formula & system & functional & remark & areal density of contacts from the film's Mg to the electrode's Zr [per nm²] & shortest length of contacts from the film's Mg to the electrode's Zr [Å] & mean length of contacts from the film's Mg to the electrode's Zr [Å] \\
\hline
zero-bias junction of w-Zn$_{0.67}$Mg$_{0.33}$O(0001) with Zr-terminated ZrN(111) on both sides & 8 cation planes thick, ordered alloy with zigzag chains of the rarer cation, rock-salt ZrN strained to fit the film, single domain, at the interface that the polarization points toward & r2SCAN+rVV10 & not checked against measurements; an interface reacted & 11.0 & 3.70 & 3.72 \\